formula & case & theory & remark & result \\
\hline
monoclinic TaON(100) covered by hexagonal Ru(10$\bar{1}$1) & - & r2SCAN+rVV10 with HSE06 band edges & this method failed a lab check: a barrier's change between two metals on one substrate & Schottky barrier height for electrons 0.69 eV; Schottky barrier height for holes 2.39 eV \\
HfMo$_2$/InGaP$_2$(110) interface & - & r2SCAN with HSE06 band edges & this method failed its lab check & Schottky barrier height for electrons 0.78 eV; Schottky barrier height for holes 0.96 eV \\
Ag$_3$In/AlGaN$_2$(0001) interface & - & r2SCAN with HSE06 band edges & this method failed its lab check & Schottky barrier height for electrons 1.80 eV; Schottky barrier height for holes 2.38 eV \\
TiSi/Si(111) interface, with segregated Sr & - & r2SCAN with HSE06 band edges & this method failed its lab check & Schottky barrier height for electrons 0.36 eV; Schottky barrier height for holes 0.75 eV \\
Ni3Sb on 4H-SiC(0001) & - & r2SCAN with HSE06 band edges & this method failed its lab check & Schottky barrier height for electrons 1.34 eV; Schottky barrier height for holes 1.79 eV \\
orthorhombic SrSi$_6$N$_8$(010) covered by tetragonal Pt$_2$Si(101) & - & r2SCAN+rVV10 with HSE06 band edges & this method failed a lab check: a barrier's change between two metals on one substrate & Schottky barrier height for electrons 2.90 eV; Schottky barrier height for holes 1.54 eV \\
Os/F-terminated diamond(100) interface & - & r2SCAN with HSE06 band edges & this method failed its lab check & Schottky barrier height for electrons 2.35 eV; Schottky barrier height for holes 2.94 eV \\
P-3m1 Ag2F(01-11) on C2/m Zn2V2O7(110) & - & r2SCAN+rVV10 with HSE06 band edges & this method failed a lab check: a barrier's change between two metals on one substrate & Schottky barrier height for electrons 0.37 eV; Schottky barrier height for holes 3.08 eV \\
Pd$_3$P/InGaP$_2$(001) interface & - & r2SCAN with HSE06 band edges & this method failed its lab check & Schottky barrier height for electrons 0.94 eV; Schottky barrier height for holes 0.80 eV \\
monoclinic Nb$_2$O$_5$(100) covered by α-Ti$_3$AlC$_2$(0001) & - & r2SCAN+rVV10 with HSE06 band edges & this method failed a lab check: a barrier's change between two metals on one substrate & Schottky barrier height for electrons 0.35 eV; Schottky barrier height for holes 3.76 eV \\
HfZn$_2$/4H-SiC(000$\bar{1}$) interface & - & r2SCAN with HSE06 band edges & this method failed its lab check & Schottky barrier height for electrons 1.08 eV; Schottky barrier height for holes 2.06 eV \\
molybdenum substitution for cobalt at the CoSi$_2$(110)/Si(110) interface & 2D concentration of 1.59×10¹⁴ atoms per cm² & r2SCAN & another sort of site lies lower; an idealized interface; this method failed its lab check & electron barrier height 0.29 eV; φ$_B$,p 0.49 eV \\